DFT results

Task: estimate the DFT-PBE result for GeS2 (I-42d).
Answer: length of lattice vector a 5.783 angstrom and lattice parameter c 9.104 angstrom
Measurements on it find a = 5.48, c = 9.14 Å (II).

Q: What does DFT-PBEsol give for tetragonal ordered MgSn0.5Si0.5N2 (I-4, tetragonal)?
A: The effective mass of electrons is 0.26 m_0.

Task: estimate the DFT-PBE result for the (11-20) surface of TaNbC2 (P-6m2) (4.5 Å film).
Answer: DOS within ~0.2 eV of E_F 0.580 states/eV per atom

Task: estimate the DFT-PBE result for a neutral Sb-on-Mg antisite in SrMg2Sb2 (P-3m1) (30-atom cell).
Answer: net spin magnetization integrated over the cell 1 μB and maximum local spin moment 0.137 μB

Task: estimate the DFT-PBEsol result for a nanosheet of monoclinic SnTiS2Se2 (C2/m, monoclinic) (2-layer-thick film).
Answer: workfunction 5.9 eV

Q: What does DFT-PBEsol give for KLuF4 (R-3m)?
A: The min. optical phonon freq. at Γ (imag. as negative) is 77.88 1/cm, the direction-averaged optical dielectric constant is 2.215, the directionally averaged long-wavelength refractive index is 1.488 and the refractive index difference n_e − n_o is 0.003.

Task: estimate the DFT-PBE result for a (001) slab of naquite (iron monosilicide) (thickness t = 13.3 Å) (remark: doubtful).
Answer: workfunction 4.6 eV

Q: What does DFT-PBE give for H replacing O (H_{O}) in quartz-type germania (on 1 of 18 sublattice sites) (remark: doubtful: it includes the strain energy of another functional's geometry)?
A: The substitution energy E_sub is 3.7 eV.

Task: estimate the DFT-PBE result for a trigonal ZnMg5O6(10-10) slab (P31m, trigonal) (thickness t = 5.0 Å).
Answer: calculated minimum direct energy gap 2.448 eV

Q: What does PET-OMat-S+D3(BJ) (machine-learned potential) give for the neutral Ga vacancy (V_{Ga}) (site 2 of 3) in trigonal ordered Ga0.5Al0.5Sb (P3m1, trigonal) (36-atom host supercell, chemical potentials taken from the elemental phases)?
A: The E_f is 2.1 eV.

Q: What does DFT-r2SCAN give for the neutral N vacancy (V_{N}) (site 3 of 6) in monoclinic Al5InN6 (Cm, monoclinic) (cell size N_atoms = 36)?
A: The calculated maximum gap around the Fermi energy is 1.946 eV and the calculated HOMO-LUMO energy gap ΔE_HL is 0.320 eV.

Q: What does DFT-PBEsol give for hexagonal Co3Nb3Ge2Si (P-62m, hexagonal)?
A: The formation energy per atom is -0.6 eV/atom.

Task: estimate the PET-MAD-S 1.6 (machine-learned potential) result for trigonal Au3CuSn4 (P-3m1, trigonal).
Answer: bulk modulus B 80 GPa

Q: What does SevenNet-l3i5 (machine-learned potential) give for HfSn2GeO8 (P2/m)?
A: The formation energy per atom is -2.1 eV/atom.

Q: What does PW91 give for LiSbSeS (Pm) (remark: doubtful: the cell and its end members may not have kept one structure)?
A: The energy of mixing ΔE_mix (reference states: LiSbS2 and LiSbSe2, both in space group P21/m) is 9.397 meV atom⁻¹.

Q: What does DFT-r2SCAN give for BaSrZrTiO6 (F-43m)?
A: The density is 5.703 g/cm3, the average distance from each atom to its closest neighbor is 2.163 angstrom, the length of lattice vector a is 8.122 angstrom, the average nearest-neighbor distance around Ba (CN = 12) is 2.872 angstrom and the average nearest-neighbor distance around Sr (CN = 12) is 2.872 angstrom.